HSE06 gives Li2Ni3As (R-3m, rhombohedral) a density of states within about 0.2 eV of the Fermi energy of 0.272 states/eV per atom. r2SCAN predicts that TaMoCN (P3m1) has a volume per atom of 10.7 A^3/atom. optB86b-vdW predicts that C10H2CuF12O4 (P-1, triclinic) (at 2 GPa) has a magnetization M of 0.03 μ_B/atom. HSE06 predicts that Ba6AlBiSb (P-6) has a calculated Eg of 0.00 eV. r2SCAN gives Ta2Ge (I4/mmm, tetragonal) a θD^el of 339.3 K. PBEsol gives Fe4CoPt3 (P4/mmm, tetragonal) a volume per atom of 12.8 A^3/atom. r2SCAN gives Ti4NbN4 (I4/m) a compression modulus of 263 GPa. HSE06 predicts that FePt12In3 (P4/mmm, tetragonal) (remark: doubtful: it includes the strain energy of another functional's geometry) has a ΔHf of -0.51 eV per atom. MVS gives Fe7Ga3 (C2/m, monoclinic) a density of states within about 0.2 eV of the Fermi energy of 0.537 states/eV per atom, a spin polarization near EF of -40.85 % and a largest on-site spin moment of 2.758 μ_B. SevenNet-0+D3(BJ) (machine-learned potential) gives C10H7I2NO3S (P-1, triclinic) (remark: doubtful: it relaxed to a cell whose proportions differ from the given one's by over 8%) a compression modulus of 13 GPa. r2SCAN+rVV10 predicts that HfSnS4 (P2/m) has a calculated Eg of 0.31 eV. SevenNet-0 (machine-learned potential) gives B2 WMo ((001) plane strained biaxially by +2%, remaining dimensions unchanged) a softest optical mode frequency at q = 0 (negative if unstable) of 62.59 1/cm.